Q: What does HSE give for NaPH₂ (space group Imm2)?
A: The crystallographic density Dx is 1.480 g/cm^3, the average nearest-neighbour interatomic distance is 1.736 angstrom, the lattice constant a is 4.008 angstrom, the unit-cell edge length b is 4.834 angstrom, the cell parameter along the c axis is 6.482 angstrom and the mean distance d_avg of the 12 nearest atoms from the Na site is 2.942 angstrom.